First-principles data

## TaN (P6̄m2), lithium impurity atoms dissolved, chemical potentials bounded by the elemental phases or spontaneous vacancy formation, competing compounds not considered
optB86b-vdW on r2SCAN geometries results
remark: the same calculation in r2SCAN missed its lab check; a structure wasn't relaxed in its final electronic state; this route is in doubt
equilibrium activation energy for diffusion by the Ta vacancy mechanism, relative to its most stable site (Ta-rich limit): 5.81 eV
activation energy for Ta-vacancy-mediated diffusion at equilibrium under N-rich conditions, referenced to the most stable site: 3.14 eV